Computed values

Ru (Fm-3m), intrinsic stacking fault on (111)
functional: r2SCAN
fault energy per unit area: -611 mJ/m²
unrelaxed fault energy: -502 mJ/m²

Al3Sc (Pm-3m), superlattice intrinsic stacking fault on (111), with a shift of 1/3[-1-12], under 3% tensile strain along the plane's normal, counting the work against that constant stress
functional: RPBE on r2SCAN geometries
remark: the same calculation in r2SCAN missed its lab check
fault energy per unit area: 217 mJ/m²

GaN (F-43m, no. 216), intrinsic stacking fault on (111)
functional: PBEsol on r2SCAN geometries
fault energy per unit area: -44.5 mJ/m²

AlSb (F-43m), extrinsic stacking fault on (111)
functional: LDA on r2SCAN geometries
remark: not checked against measurements
fault energy per unit area: 20.1 mJ/m²

GaRu (Pm-3m, no. 221), antiphase boundary on (110), displacement vector 1/2[1-11], after lateral displacement from the ideal structure
functional: PBEsol on r2SCAN geometries
remark: the same calculation in r2SCAN missed its lab check
fault energy per unit area: 329 mJ/m²

GaP (P6<sub>3</sub>mc, no. 186), inclusion of four cubically stacked layers on (0001), for the pair of bounding faces
functional: r2SCAN
remark: not checked against measurements
fault energy per unit area: -101 mJ/m²
unrelaxed fault energy: -96.8 mJ/m²

ZnO (P6<sub>3</sub>mc, no. 186), inversion domain boundary of the type IDB* on (10-10)
functional: LDA on r2SCAN geometries
remark: not checked against measurements
fault energy per unit area: 189 mJ/m²

intrinsic stacking fault on (111) in a random diamond-cubic Ge0.833Sn0.167 alloy, segregation not included
functional: PBEsol on r2SCAN geometries
remark: the same calculation in r2SCAN missed its lab check
stacking fault energy: 64.6 mJ/m²

Si (Fd-3m), intrinsic stacking fault on (111), with 10×10²⁰ free electrons per cm³
functional: HSE06 on r2SCAN geometries
remark: not checked against measurements
fault energy per unit area: 62.1 mJ/m²

Cu (Fm-3m, no. 225), intrinsic stacking fault on (111), ε<sub>zz</sub> = −3% (z ∥ plane normal), enthalpy at the corresponding fixed σ<sub>zz</sub>
functional: PBEsol on r2SCAN geometries
remark: not checked against measurements
fault energy per unit area: 58.6 mJ/m²

Ag (Fm-3m, no. 225), intrinsic stacking fault on (111), ε<sub>zz</sub> = −3% (z ∥ plane normal), enthalpy at the corresponding fixed σ<sub>zz</sub>
functional: LDA on r2SCAN geometries
remark: not checked against measurements
fault energy per unit area: 39.5 mJ/m²

Re (P63/mmc), I2 stacking fault on (0001), under 3% compressive strain along the plane's normal, counting the work against that constant stress
functional: LDA on r2SCAN geometries
remark: not checked against measurements
fault energy per unit area: 259 mJ/m²

Pt (Fm-3m), intrinsic stacking fault on (111)
functional: RPBE on r2SCAN geometries
fault energy per unit area: 280 mJ/m²

ZnS (P63mc), extrinsic stacking fault on (0001)
functional: r2SCAN
remark: not checked against measurements
fault energy per unit area: -19.6 mJ/m²
unrelaxed fault energy: -19.1 mJ/m²

ZnTe (F-43m, no. 216), antiphase boundary on (110), laterally shifted from the ideal geometry, p = 10×10²⁰ cm⁻³
functional: HSE06 on r2SCAN geometries
remark: not checked against measurements; the cell has little or no gap
fault energy per unit area: 987 mJ/m²

AlIr (Pm-3m, no. 221), antiphase boundary on (110), displacement vector 1/2[1-11], after lateral sliding from the ideal structure, 2% in-plane biaxial compressive strain
functional: LDA on r2SCAN geometries
remark: the same calculation in r2SCAN missed its lab check
fault energy per unit area: 455 mJ/m²